crystal  symmetry  system  functional  remark  result
cubic IrAu  Pm-3m  -  PBEsol  doubtful: the cell is unstable against strain in DFT  elastic tensor component C11 189.4 GPa; elastic tensor component C12 301.3 GPa; elastic tensor component C44 158.4 GPa
NaNGeO  R3m  -  LDA  -  elastic tensor component C11 40.46 GPa; elastic tensor component C12 26.30 GPa; elastic tensor component C13 28.06 GPa; elastic tensor component C33 116.1 GPa; elastic tensor component C44 -65.93 GPa
cubic LuPd2Sb  Fm-3m  -  PBEsol  doubtful: the cell is unstable against strain in DFT  elastic tensor component C11 116.0 GPa; elastic tensor component C12 136.4 GPa; elastic tensor component C44 50.05 GPa
NbW3  Pm-3m  on the lattice of NbIr3  PBE  doubtful  elastic tensor component C11 37.25 GPa
ZrSiC2  R3m  -  PBEsol  doubtful: the cell is unstable against strain in DFT  elastic tensor component C11 283.5 GPa; elastic tensor component C12 93.79 GPa; elastic tensor component C13 96.72 GPa; elastic tensor component C33 362.4 GPa; elastic tensor component C44 -18.51 GPa
rhombohedral VWCO  R3m  -  PET-MAD-S 1.6 (machine-learned potential)  doubtful: the cell is unstable against strain in DFT  elastic tensor component C11 198.8 GPa; elastic tensor component C12 199.9 GPa; elastic tensor component C13 164.9 GPa; elastic tensor component C33 274.8 GPa; elastic tensor component C44 3.12 GPa
trigonal SrZn2Sb2  P-3m1  -  PBEsol  doubtful: the cell is unstable against strain in DFT  elastic tensor component C11 89.57 GPa; elastic tensor component C12 33.63 GPa; elastic tensor component C13 28.34 GPa; elastic tensor component C33 73.77 GPa; elastic tensor component C44 -17.83 GPa
rhombohedral Ti3CN  R3m  -  PBEsol  doubtful: the cell is unstable against strain in DFT  elastic tensor component C11 407.4 GPa; elastic tensor component C12 82.29 GPa; elastic tensor component C13 87.13 GPa; elastic tensor component C33 376.7 GPa; elastic tensor component C44 -93.36 GPa